Calculated properties

## LiZrPdAl (space group P4/nmm)
HSE06 results
calculated band gap: 0.0 eV

## Nb2TaVGe2 (space group Immm), same cell size and shape as Zr2TaVGe2
HSEsol+SOC results
calculated band gap: 0.0 eV

## YPt4Ag (space group F-43m)
PBEsol results
remark: without LO-TO splitting
top optical phonon: 260 cm-1

## URuSn5 (space group P4/mmm)
MACE-MPA-0 (machine-learned potential) results
shear modulus (Hill average): 31.97 GPa
Young's modulus (Hill average): 85.58 GPa
elastic constant C11: 143.4 GPa
elastic constant C12: 59.19 GPa
elastic constant C13: 65.99 GPa
elastic constant C33: 125.7 GPa

## Cs2CaMn2Te4 (space group C2/m), +0.8% biaxial strain parallel to (010)
HSE06 results
net moment: 0.0 μB/atom

## CaAg2SnSe4 (space group I-42m)
HSE06 results
density: 4.835 g/cm³
mean distance to the nearest neighbour: 2.614 Å
lattice constant a: 6.392 Å
lattice constant c: 11.61 Å
mean distance from the Se site to its 4 nearest neighbours: 2.691 Å

## N-Nb2O5 (space group C2/m), +1.5% biaxial strain in the (100) plane
PBEsol results
energy relative to the unstrained cell: 4.949 meV/atom
mean in-plane stress, positive in tension: 3.768 GPa

## VAu4 (space group C2/m), +2% biaxial strain parallel to (100)
LDA results
net moment: 0.0 μB/atom
lab value: unstrained VAu4 (I4/m): saturation moment per atom = 0.2 μB (approximate, one of several experimental values)

## TaCr3S8 (space group R-3m), 120° magnetic order
PBEsol results
net moment: 0.0 μB/atom

## ScNiNO (space group Pmmm)
r2SCAN-L results
largest spin moment on one atom: 1.372 μB

## TaNb2WSe8 (space group Imm2)
rev-vdW-DF2 results
volume: 21 Å³/atom

## Co3Fe (space group Pmmn)
r2SCAN results
density of states within about 0.2 eV of the Fermi level: 1.023 states/eV per atom
spin polarisation near the Fermi level: -77.66 %
largest spin moment on one atom: 2.779 μB

## RhPd3 (space group Pmmn)
HSE06 results
net moment: 0.7 μB/atom

## SrPbCl6 (space group R-3m)
PBEsol results
mean electron mass: 0.31 m_e

## Pb5MgSe3Te3 (space group P3m1)
MACE-MPA-0 (machine-learned potential) results
elastic constant C44: 29.21 GPa
Poisson's ratio (Hill average): 0.294
longitudinal speed of sound in a polycrystal: 3.025 km/s
transverse speed of sound in a polycrystal: 1.634 km/s
elastic Debye temperature: 172.4 K

## Tl2SnF2Cl4 (space group C2/m)
rev-vdW-DF2 results
mean electron mass: 0.82 m_e

## AlPSSe3 (space group P1)
SCAN results
remark: doubtful: it includes the strain energy of another functional's geometry
energy of formation: -0.5 eV/atom

## PbHg4S3Se2 (space group C2/m), same cell size and shape as PbCd4S3Se2
r2SCAN results
calculated band gap: 0.0 eV

## IrNi5CuPd (space group Immm)
MACE-MPA-0 (machine-learned potential) results
lowest optical phonon at the zone centre (negative if imaginary): 79.49 cm⁻¹

## TaRhNi4 (space group F-43m)
HSE06 results
bulk modulus: 257 GPa

## Mo4InAlC2 (space group P-6m2)
PET-OMat-S (machine-learned potential) results
shear modulus (Hill average): 92.08 GPa
Young's modulus (Hill average): 235.4 GPa
elastic constant C11: 287.5 GPa
elastic constant C12: 102.9 GPa
elastic constant C13: 128.4 GPa
elastic constant C33: 299.6 GPa

## ScTa2Ga4 (space group I4/mmm), -0.75% biaxial strain parallel to (001)
r2SCAN results
volume: 17 Å³/atom

## W2MoRh (space group R-3m), same cell size and shape as W2MoCo
HSE06 results
calculated band gap: 0.0 eV

## Cd6ZnTe7 (space group R3m)
PBEsol results
volume: 33 Å³/atom

## Hf3RhMn2Al3 (space group P-62m)
rev-vdW-DF2 results
density of states within about 0.2 eV of the Fermi level: 0.823 states/eV per atom
spin polarisation near the Fermi level: -5.17 %
largest spin moment on one atom: 1.776 μB

## MgCd2Cl6 (space group C2/m), same cell size and shape as MgZn2Cl6
revM11 results
calculated band gap: 10.7 eV

## La2NiLiGe4 (space group Amm2)
r2SCAN results
density of states within about 0.2 eV of the Fermi level: 0.322 states/eV per atom

## CaRuC (space group P4/nmm), at 4.5 GPa
r2SCAN results
volume: 18 Å³/atom

## CoNiRu6 (space group Cmmm), same cell size and shape as CoNiCu6
r2SCAN results
calculated band gap: 0.0 eV

## CdHgZn6Te8 (space group Cm), +3% axial strain in the [010] direction
HSE06 results
calculated smallest direct gap: 1.424 eV

## YLu3Cu4C4 (space group Pmm2)
PBEsol results
energy relative to the I-42m order: -0.623 meV/atom

## Na3ReH6 (space group Fm-3m)
LDA results
net moment: 0.2 μB/atom